DFT results

formula  symmetry  system  functional  density of states within about 0.2 eV of the Fermi energy [states/eV per atom]
monoclinic VAu  P2<sub>1</sub>/m  (1 0 0) surface, film thickness 10.9 Å  HSE06  0.437